Simulation summary

With r²SCAN+SOC, we obtain for Ga substituting for Si in HfRu2Si2 (I4/mmm) (1 in 10) a ΔE_sub of 1.28 eV. Calculations on W_Mg in ilmenite-type MgGeO3 (R-3, rhombohedral) (1 out of 8) with r²SCAN (remark: doubtful: the moment doesn't fit the electron count, so bands are partly filled on this k-mesh) yield a reflectivity at 589 nm of 5.723 %, a n(589 nm) of 1.624, a k (589 nm) of 0.072, a n(193 nm) of 2.310 and a k (193 nm) of 0.384. Calculations on Te_As in BeK4As2 (R-3m, rhombohedral) (1 out of 8) with PET-OMAD-S (machine-learned potential) yield a ΔE_sub of -0.68 eV. Calculations on W4Ti3 (Fmm2, orthorhombic) with AM05 yield a mean density of states in a window of roughly ±0.2 eV centred on EF of 1.198 states/eV per atom. With r²SCAN+D3(BJ)-ATM, we obtain for Zr_I in KIO2F2 (Pca2_1, orthorhombic) (1 out of 4) a net magnetic moment of the simulation cell (spin only) of 1 μ_B and a highest spin moment of any atom of 0.293 μ_B. With r²SCAN, we obtain for the (010) InRh3Mg2 surface (Cmmm, orthorhombic) (t_film = 13.2 Å) a mean density of states in a window of roughly ±0.2 eV centred on EF of 0.495 states/eV per atom. With r²SCAN+SOC, we obtain for neutral Hf_Te (site 5 of 5) in a sheet of HfTe5 (Hf-rich limit, 30-atom supercell) (remark: doubtful: it includes the strain energy of another functional's geometry) a formation energy E_f of -1.53 eV. With GGA-PBEsol, we obtain for Hg substituting for Ga (9-fold site) in LaPt6Ga4 (P-6m2) (1 in 12) a ΔE_sub of 2.45 eV.